First-principles data

| Compound | Space group | Functional | Result |
|---|---|---|---|
| ordered CsIn0.5Ga0.5O2 | #82 | DFT-r2SCAN | volume per atom 19.4 Å3/atom |
| dimanganese arsenide (Mn2As) | #129 | r²SCAN+rVV10 | crystal density 6.78 g/cm^3; cohesive energy per atom 3.71 eV/atom; density of states at the Fermi level 0.357 per eV per atom |
| Cu2Al2O5 | P2/m | DFT-r2SCAN | crystal density 4.84 g/cm^3; energy above the convex hull of competing phases 36 meV/atom; cohesive energy per atom 5.39 eV/atom |
| C5H4 | #1 | r²SCAN+rVV10 | energy above the convex hull of competing phases 53 meV/atom |
| Cs2PtAs2 | #63 | G0W0 with spin-orbit coupling | calculated band-gap energy 1.57 eV |
| Lu3O4 | #14 | DFT-r2SCAN | volume per atom 15.1 Å3/atom |
| BaHfSnTe5 | P-1 | DFT-r2SCAN | volume per atom 36.8 Å3/atom |
| YMoO3 | Pnma | r²SCAN+DMFT on the frontier bands at 600 K, paramagnetic | calculated paramagnetic-state energy gap from dynamical mean-field theory applied to the frontier bands 2.3 eV; lasting local magnetic moment from dynamical mean-field theory for the frontier bands 2.9 μ_B |